crystal & symmetry & case & functional & remark & result \\
\hline
CCHC(C)CHCCHC adsorbed on Ru(10-11) & - & - & r2SCAN+rVV10//rev-vdW-DF2 & the same calculation in rev-vdW-DF2 missed its lab check & formation energy (against CH4(g) and H2(g)) 7.73 eV \\
monoclinic HfO2(010) between TiN(001) electrodes with 3.7 more O per nm² & - & N atom (bonded to 5 Ti at 2.08 to 2.17 Å and 1 Al at 2.28 Å; bonded to the added Al; 2.1 Å into the electrode from the electrode's outer plane) at Al on Ti's site (in the electrode's outer plane) in a stack & PBEsol ΔSCF on r2SCAN geometries & atoms' shifts narrowly missed their lab check; one small model of the interface & core-level N 1s binding energy (from the Fermi level, calibrated to one measured line) 397.08 eV; core-level N 1s binding-energy shift (relative to the mean line inside the electrode without the defect) -0.29 eV; initial-state part of the N 1s shift (relative to the mean line inside the electrode without the defect) -0.32 eV; final-state (screening) part of the N 1s shift (relative to the mean line inside the electrode without the defect) 0.03 eV \\
the reaction CH3OH* → CH3* + OH* on W(110) & - & - & harmonic transition-state theory on r2SCAN+rVV10//rev-vdW-DF2 & the same calculation in rev-vdW-DF2 missed its lab check on barriers; a structure isn't fully relaxed & log10 of the forward rate constant in s⁻¹ (200 °C) 4.2; log10 of the forward rate constant in s⁻¹ (300 °C) 5.9; log10 of the forward rate constant in s⁻¹ (400 °C) 7.0; log10 of the backward rate constant in s⁻¹ (300 °C, per site at unit coverages) -12.9; log10 of the reaction probability per collision from the gas (300 °C) -1.5 \\
N2H4 adsorbed on a β-Si3N4(0001) surface terminated with 6.0 OH nm⁻² and 6.0 NH nm⁻² & - & adsorbed without dissociation, 0.67/nm² & HSE06-D3//r2SCAN+rVV10 & not checked against measurements; the surface is metastable, as it has a lower form & adsorption energy (negative if bound) -0.87 eV \\
Ga_i in a-SiCN:H ([H] = 21 at.%) & - & mean of per-cell minimum-energy sites & HSE06 on r2SCAN geometries & not checked against measurements; the glass is a bond-switching model; the guest binds to a flaw of the glass in some cells & transition level above valence band (+3/+1) 0.82 eV; transition level above valence band (+1/0) 2.14 eV \\
2×1-reconstructed Si(001), otherwise H-terminated & - & reaction BH2* + H* → BH* + H2(g) (elimination from an adsorbed fragment; the group's H leaves with the other site's H) at neighbouring atoms of two dimers in one row (Ge-BH2 and Ge-H), cell cross-section 2.36 nm² parallel to the surface & transition-state theory on rev-vdW-DF2//r2SCAN+rVV10 & not checked against measurements; a lower path may exist; other bonds change too; the surface rearranged as it relaxed & log10 of the rate constant of crossing the barrier in s⁻¹ (400 °C) -4.5; log10 of the rate constant of crossing the barrier in s⁻¹ (600 °C) -0.2; log10 of the rate constant of crossing the barrier in s⁻¹ (800 °C) 2.6; log10 of the rate constant of crossing the barrier in s⁻¹ (1000 °C) 4.5 \\
m-HfO2 & - & interstitial Hf, charge +1, spin 1/2, about C1 symmetry, nucleus: O with 4 Hf at 2.11 to 2.25 Å, 3.35 Å from the atom with the most spin & PBEsol on HSE06 geometries & - & isotropic ¹⁷O hyperfine coupling a -12.6 MHz; axial ¹⁷O hyperfine coupling b (A∥ = a + 2b) -3.21 MHz; quadrupole coupling eQVzz/h of ¹⁷O -0.88 MHz; net spin on the atom (in its Voronoi cell) 0.047 electrons \\
hexagonal PdBi & P63/mmc, hexagonal & - & PBEsol + Boltzmann transport & the same calculation in r2SCAN missed its lab check & phonon-limited resistivity at 673 K (along a) 23.9 μΩ cm; phonon-limited resistivity at 673 K (along c) 30.9 μΩ cm; phonon-limited resistivity at 673 K (averaged over directions) 25.9 μΩ cm \\